Task: estimate the r²SCAN+rVV10 result for KMgInI4 (P21/m).
Answer: formation enthalpy -1.1 eV/atom

Q: What does DFT-r2SCAN give for Cu2Ba4O7 (No. 14)?
A: The formation enthalpy is -2.1 eV/atom.

Task: estimate the DFT-r2SCAN result for AgSc3O (No. 221).
Answer: formation enthalpy -1.4 eV/atom

Task: estimate the r²SCAN+rVV10 result for MgSb2Se4 (No. 12).
Answer: formation enthalpy -0.6 eV/atom

Q: What does r²SCAN+rVV10 give for C14H13IN2PdS (No. 2)?
A: The formation enthalpy is 0.0 eV/atom.

Task: estimate the r²SCAN+rVV10 result for Cs2ZrBr4Cl2 (C2/m).
Answer: formation enthalpy -2.1 eV/atom

Task: estimate the r²SCAN+rVV10 result for BiEu2Ca2AsO (No. 107).
Answer: formation enthalpy -1.9 eV/atom

Task: estimate the DFT-r2SCAN result for InSc2YO (No. 123).
Answer: formation enthalpy -1.6 eV/atom